Calculated properties

Task: estimate the r2SCAN result for In4N2AsSb [No. 115].
Answer: volumetric mass density 6.264 g/cm³, avg. NN distance r_NN 2.359 Å, cell length a 3.943 Å, lattice constant c 11.66 Å and mean bond length between the In site and its 2 nearest neighbours 2.254 Å

Task: estimate the PBEsol result for Mg2Cd3Se5 [No. 119].
Answer: volume per atom 27.3 A^3/atom

Q: What does r2SCAN give for YIr2P2 [No. 129]?
A: The electronic DOS in a window of about ±0.2 eV centered on the Fermi energy is 0.343 states/eV per atom.

Task: estimate the PET-MAD-S 1.6 (machine-learned potential) result for A15 Nb3Ge [Pm-3n] (-0.5% biaxial strain in the (111) plane).
Answer: energy difference ΔE with respect to the unstrained lattice 0.612 meV atom⁻¹ and average in-plane stress (tensile positive) -1.137 GPa

Task: estimate the PBEsol+D3(BJ) result for CTe2 (carbon ditelluride) [No. 136] (1 GPa).
Answer: calculated band gap 0.00 eV

Q: What does BEEF-vdW give for Mn3Fe3Co2Pd2 [No. 99]?
A: The total magnetic moment per atom is 2.16 Bohr magnetons per atom.

Q: What does SOGGA give for Sn3SeTe2 [No. 15] ((001) in-plane biaxial strain of -2.4%, no out-of-plane cell relaxation)?
A: The energy difference ΔE with respect to the unstrained lattice is 12.33 meV atom⁻¹ and the average in-plane stress (tensile positive) is -2.931 GPa.

Task: estimate the r2SCAN result for Zn2Ga3AlO8 [R-3m] (+1.8% shear strain between [1-100] and [0001]).
Answer: avg. NN distance r_NN 1.948 Å, shortest center-to-vertex distance in the Ga coordination polyhedron 1.975 Å and maximum first-shell Ga–neighbour separation r_max 2.004 Å

Task: estimate the PBEsol result for MnZn3S2Te2 [No. 166].
Answer: total magnetic moment per atom 0.62 Bohr magnetons per atom

Q: What does r2SCAN give for CoNi2Pt3Al6 [No. 6]?
A: The volumetric mass density is 9.790 g/cm³, the avg. NN distance r_NN is 2.528 Å, the cell length a is 6.424 Å, the unit-cell parameter b is 3.150 Å, the lattice constant c is 8.152 Å and the conventional-cell β is 108.3 deg.

Task: estimate the HISS result for Ir2Co3PtAl2 [No. 47] ((001) in-plane biaxial strain of +1%, no out-of-plane cell relaxation).
Answer: total magnetic moment per atom 0.88 Bohr magnetons per atom

Task: estimate the r2SCAN+D3(BJ) result for Sn3S4Te2 [No. 156] (ε_biax = +2% in the (0001) plane).
Answer: calculated band gap 0.00 eV

Task: estimate the WC result for VPO5 (vanadyl phosphate) [No. 135] (+2% axial strain along [001] at fixed cross-section).
Answer: calculated E_g^dir 1.835 eV

Task: estimate the LC-ωPBE result for PbWO4 [I41/a] (on the lattice of CaWO4).
Answer: calculated band gap 8.02 eV
As measured, unstrained PbWO4 (scheelite, I41/a) has a band gap of 3.9 eV.

Task: estimate the MS-B86bl result for Ti5IrGa2 [No. 139].
Answer: electronic DOS in a window of about ±0.2 eV centered on the Fermi energy 0.659 states/eV per atom

Task: estimate the r2SCAN result for Sn6CuTe2 [No. 189].
Answer: electronic DOS in a window of about ±0.2 eV centered on the Fermi energy 0.468 states/eV per atom